compound; system; theory; remark; result
amorphous ternary oxide containing gallium and zinc in a mole ratio of 1 to 5; nearest metal to an H on metal at an O vacancy holding one H (charge +1); LAK ΔSCF on r2SCAN geometries; "not checked against measurements; a learned potential made the glass; some sites include a lasting rearrangement of the glass"; "1σ spread of the Ga 2p core-level binding-energy shift over 10 sites where that atom is Ga 0.33 eV; 1σ spread of the Zn 2p core-level binding-energy shift over 12 sites where that atom is Zn 0.27 eV"
amorphous phase of In-Ga-Zn-O with 1:4:1 cation stoichiometry; "metal with a share of the trapped electrons at an O vacancy holding one H (charge -1; with two electrons trapped on metals)"; LAK ΔSCF on r2SCAN geometries; "not checked against measurements; a learned potential made the glass; some sites may ionize in a larger cell; some sites include a lasting rearrangement of the glass; most sites are probably less stable than at charge +1"; "1σ spread of the Ga 2p core-level binding-energy shift over 31 sites where that atom is Ga 0.29 eV; 1σ spread of the In 3d core-level binding-energy shift over 11 sites where that atom is In 0.40 eV; 1σ spread of the Zn 2p core-level binding-energy shift over 4 sites where that atom is Zn 0.39 eV"
amorphous phase of In-Ga-Zn-O with 2:1:3 cation stoichiometry; "metal with a share of the trapped electrons at interstitial H (charge -1; with two electrons trapped on metals)"; HSE06 ΔSCF on r2SCAN geometries; "not checked against measurements; a learned potential made the glass; some sites may ionize in a larger cell; most sites include a lasting rearrangement of the glass; most sites are probably less stable than at charge +1"; 1σ spread of the Ga 2p core-level binding-energy shift over 5 sites where that atom is Ga 0.22 eV
amorphous phase of In-Ga-Zn-O with 3:1:1 cation stoichiometry; "metal with a share of the trapped electrons at interstitial H (charge -1; with two electrons trapped on metals)"; HSE06 ΔSCF on r2SCAN geometries; "not checked against measurements; a learned potential made the glass; most sites may ionize in a larger cell; most sites include a lasting rearrangement of the glass; most sites are probably less stable than at charge +1"; 1σ spread of the Ga 2p core-level binding-energy shift over 9 sites where that atom is Ga 0.23 eV